Simulation summary

Formula & Symmetry & Case & Functional & Density of states within about 0.2 eV of the Fermi energy [states/eV per atom] & Mean Fermi velocity ⟨v_F⟩ [10⁵ m/s] \\
\hline
hcp Cu & P63/mmc & +1% biaxial strain in the (11-20) plane & WC & 0.325 & 9.673 \\